Computed values

Y3Rh2Si3 in Cmcm, c > b > a; DFT (r2SCAN); a-axis length: 4.177 Å; b-axis length: 10.653 Å; length of lattice vector c: 13.750 Å
ZB AlN:Be,O (8.33% of cations replaced by Be, 8.33% of anions by O), fully relaxed, single Al44Be4N44O4 SQS; DFT (LDA) (remark: not checked against measurements); a-axis lattice parameter: 4.311 Å
anatase-type TiO2, (100) film at -1% biaxial strain, space group Imma, the ideal anatase cell's axes; DFT (PBEsol) (remark: not checked against measurements); cell length a: 3.802 Å; cell length b: 3.732 Å; length of lattice vector c: 9.457 Å; V per formula unit: 33.55 Å³
TiO2 in its rutile form, (110) film clamped to the lattice of SnO2, space group Ima2, the ideal rutile cell's axes a ≤ b; r²SCAN+rVV10 (remark: not checked against measurements); cell length a: 4.601 Å; cell length b: 4.601 Å; length of lattice vector c: 3.201 Å; V per formula unit: 33.81 Å³; maximum angular distortion of the unit cell from 90°: 3.7 degrees
LuAuAl in P-62m; DFT (r2SCAN); a-axis length: 7.115 Å; length of lattice vector c: 4.064 Å
wurtzite AlN with Mg on 16.7% of the cation sites and Ta on 8.33% of the cation sites, (0001) film at +1% biaxial strain, one quasi-random Al36Mg8Ta4N48 cell; DFT (r2SCAN) (remark: not checked against measurements); a-axis lattice parameter: 3.216 Å; unit-cell dimension along the c axis: 4.993 Å
perovskite phase of LaAlO3, (001) layer biaxially strained by 0%, P-1 space group, pseudocubic a axis no longer than b; DFT (PBEsol) (remark: not checked against measurements; its symmetry isn't settled); cell length a: 3.779 Å; cell length b: 3.779 Å; length of lattice vector c: 3.783 Å; V per formula unit: 54.03 Å³; average bond angle at anions shared by neighboring octahedra: 168.2 degrees; maximum angular distortion of the unit cell from 90°: 0.2 degrees
wurtzite AlN with Ga on 33.3% of the cation sites, stress-free, one quasi-random Al32Ga16N48 cell; r²SCAN+rVV10; a-axis lattice parameter: 3.126 Å; unit-cell dimension along the c axis: 5.048 Å
rutile TiO2 with 1 Ca for Ti and 1 O vacancy in 8 formula units, lowest arrangement found, stress-free, space group Cm, the ideal rutile cell's axes a ≤ b; DFT (PBEsol) (remark: not checked against measurements); cell length a: 4.806 Å; cell length b: 4.806 Å; length of lattice vector c: 3.001 Å; V per formula unit: 34.38 Å³; maximum angular distortion of the unit cell from 90°: 7.2 degrees
N-substituted TiO2 (rutile phase, 2 N replacing O, 1 O vacancy, 16 f.u. cell), lowest-energy configuration in the search, zero-stress geometry, symmetry Cm, a ≤ b along the parent rutile axes; r²SCAN+rVV10 (remark: not checked against measurements); cell length a: 4.596 Å; cell length b: 4.596 Å; length of lattice vector c: 2.968 Å; V per formula unit: 31.34 Å³; maximum angular distortion of the unit cell from 90°: 0.9 degrees
SrTiO3–CaHfO3 perovskite superlattice with (110) orientation, 1 and 1 cation planes in turn, stress-free, space group Ccc2, pseudocubic axes a ≤ b; r²SCAN+rVV10 (remark: not checked against measurements); cell length a: 3.923 Å; cell length b: 3.923 Å; length of lattice vector c: 4.029 Å; V per formula unit: 62.01 Å³; average bond angle at anions shared by neighboring octahedra: 154.2 degrees; maximum angular distortion of the unit cell from 90°: 0.1 degrees
rs-GaN with 20.8 cation% Sc, fully relaxed, single Ga38Sc10N48 SQS; DFT (LDA); a-axis lattice parameter: 4.242 Å
polar o-ZrO2 co-doped on the cation sublattice with In (3.12%) and Ta (3.12%), fully relaxed, single Zr30InTaO64 SQS; DFT (LDA) (remark: not checked against measurements); a-axis lattice parameter: 5.213 Å; b-axis length: 5.013 Å; unit-cell dimension along the c axis: 5.030 Å
Zn/Nb co-substituted wurtzite GaN with cation-site fractions of 33.3% Zn and 16.7% Nb, fully relaxed, single Ga24Zn16Nb8N48 SQS; r²SCAN+rVV10 (remark: not checked against measurements); a-axis lattice parameter: 3.259 Å; unit-cell dimension along the c axis: 5.204 Å
MgO in the rock-salt structure, (001) layer biaxially strained by +2%, I4/mmm space group, pseudocubic a axis no longer than b; DFT (LDA) (remark: not checked against measurements); cell length a: 4.245 Å; cell length b: 4.245 Å; length of lattice vector c: 4.116 Å; V per formula unit: 18.54 Å³
polar Pca2₁ phase of ZrO2 with 6.25 cat.% Sr and compensating vacancies on 3.12% of O sites, (001) film, in-plane biaxial strain +2%, a single quasi-random Zr30Sr2O62 configuration; r²SCAN+rVV10 (remark: not checked against measurements); a-axis lattice parameter: 5.399 Å; b-axis length: 5.168 Å; unit-cell dimension along the c axis: 5.073 Å
Al0.75Sc0.25N in the flat-layer P6_3/mmc-type hexagonal structure (planarity imposed), 8.33% of cation sites occupied by B, epitaxially strained to the (0001) plane of the wurtzite phase at -3% biaxial strain, single Al32Sc12B4N48 SQS; DFT (PBEsol) (remark: not checked against measurements); a-axis lattice parameter: 3.114 Å; unit-cell dimension along the c axis: 4.731 Å
rs-Al0.67Sc0.33N with 12.5 cation% Gd, fully relaxed, single Al26Sc16Gd6N48 SQS; r²SCAN+rVV10 (remark: not checked against measurements); a-axis lattice parameter: 4.379 Å
anatase TiO2 with 1 Sc for Ti and 1 interstitial Li in 8 formula units, lowest arrangement found, stress-free, space group P1, the ideal anatase cell's axes a ≤ b; r²SCAN+rVV10 (remark: not checked against measurements; functionals give different space groups); cell length a: 3.820 Å; cell length b: 3.851 Å; length of lattice vector c: 9.491 Å; V per formula unit: 34.91 Å³; maximum angular distortion of the unit cell from 90°: 0.1 degrees
tetragonal Mo5Si3 in I4/mcm; DFT (PBEsol); a-axis length: 9.6048 Å; length of lattice vector c: 4.871 Å [experiment: a = 9.643, c = 4.91 Å (D8m)]
polar Pca2₁ phase of HfO2 with 6.25 cat.% Al and compensating vacancies on 1.56% of O sites, (111) film, in-plane biaxial strain -1%, a single quasi-random Hf30Al2O63 configuration; DFT (LDA) (remark: not checked against measurements); a-axis lattice parameter: 5.144 Å; b-axis length: 4.951 Å; unit-cell dimension along the c axis: 4.961 Å
scandium-doped wurtzite GaN (41.7% of cation sites), (0001) film, in-plane biaxial strain 0%, a single quasi-random Ga28Sc20N48 configuration; r²SCAN+rVV10 (remark: not checked against measurements); a-axis lattice parameter: 3.333 Å; unit-cell dimension along the c axis: 5.182 Å
rock salt GaN with Ca on 8.33% of the cation sites and Ge on 8.33% of the cation sites, stress-free, one quasi-random Ga40Ca4Ge4N48 cell; r²SCAN+rVV10 (remark: not checked against measurements); a-axis lattice parameter: 4.268 Å
polar orthorhombic HfO2 (No. 29) with 3.12% of the anions replaced by N and 1.56% of the O sites vacant to balance charge, (111) thin film biaxially strained by -2%, Hf32O61N2 simulation cell; DFT (LDA) (remark: not checked against measurements); a-axis lattice parameter: 5.143 Å; b-axis length: 4.944 Å; unit-cell dimension along the c axis: 4.987 Å
Cr3Si-type Mo3Sn; RPBE; a-axis length: 5.1439 Å [experiment: a = 5.09 Å (A15)]
layered hexagonal (held flat) Al0.67Sc0.33N with Si on 6.25% of the cation sites and compensating vacancies on 2.08% of the cation sites, stress-free, one quasi-random Al28Sc16Si3N48 cell; DFT (LDA) (remark: not checked against measurements); a-axis lattice parameter: 3.392 Å; unit-cell dimension along the c axis: 4.243 Å
perovskite phase of NaNbO3, stress-free, space group Cc, pseudocubic axes a ≤ b ≤ c; r²SCAN+rVV10 (remark: functionals give different space groups); cell length a: 3.894 Å; cell length b: 3.897 Å; length of lattice vector c: 3.897 Å; V per formula unit: 59.13 Å³
polar orthorhombic (space group No. 29, Pca2_1) HfO2 containing Mo on 6.25% of cation sites and compensating cation-site vacancies on 3.12% of cation sites, fully relaxed, single Hf29Mo2O64 SQS; hybrid DFT (HSE06) (remark: not checked against measurements); a-axis lattice parameter: 5.269 Å; b-axis length: 5.017 Å; unit-cell dimension along the c axis: 5.053 Å
lanthanum-doped wurtzite Al0.75Sc0.25N (2.08% of cation sites), fully relaxed, single Al35Sc12LaN48 SQS; DFT (r2SCAN) (remark: not checked against measurements); a-axis lattice parameter: 3.237 Å; unit-cell dimension along the c axis: 5.046 Å
Ruddlesden-Popper Sr4Ti3O10, (001) film at -3% biaxial strain, space group Cmce, the ideal Ruddlesden-Popper cell's axes a ≤ b; r²SCAN+rVV10 (remark: not checked against measurements; the Ruddlesden-Popper cell can't hold tilts that may lower it); cell length a: 3.777 Å; cell length b: 3.777 Å; length of lattice vector c: 28.816 Å; V per formula unit: 205.49 Å³; average bond angle at anions shared by neighboring octahedra: 169.1 degrees
Mg/Si co-substituted wurtzite GaN with cation-site fractions of 16.7% Mg and 16.7% Si, fully relaxed, single Ga32Mg8Si8N48 SQS; r²SCAN+rVV10 (remark: not checked against measurements); a-axis lattice parameter: 3.165 Å; unit-cell dimension along the c axis: 5.124 Å
In/Gd co-substituted wurtzite AlN with cation-site fractions of 4.17% In and 4.17% Gd, fully relaxed, single Al44In2Gd2N48 SQS; hybrid DFT (HSE06) (remark: not checked against measurements); a-axis lattice parameter: 3.155 Å; unit-cell dimension along the c axis: 5.032 Å